{"formula": "barium metaniobate", "sg": "No. 162", "xc": "MACE-MPA-0 (machine-learned potential)", "compression modulus [GPa]": 82}